Calculated properties

- H loss from adsorbed H2O to give OH* and H* on Mo(321) after preadsorption of 2.4 C5H5 per nm², supercell area of 1.67 nm²: optB88-vdW//rev-vdW-DF2 (remark: the same calculation in rev-vdW-DF2 missed its lab check on clean surfaces' barriers; the layer has a lower arrangement that the search missed; any barrier to entering the layer is left out) transition-state energy relative to the gas-phase reactant -0.21 eV